When InZn2LiS4 (I-42m) is calculated with r²SCAN + spin-orbit coupling, the split-off energy Δso is 0.066 eV, the valence-band spin splitting is 0.00 meV and the SOC-induced conduction-band spin splitting is 0.00 meV.